rigid-ion Morse (force field) predicts that thortveitite (Sc<sub>2</sub>Si<sub>2</sub>O<sub>7</sub>) (biaxially strained by +2% in the (001) plane, cell otherwise fixed) has an energy difference ΔE with respect to the unstrained lattice of 10.25 meV atom⁻¹ and a ⟨σ<sub>∥</sub>⟩ (tension positive) of 6.668 GPa.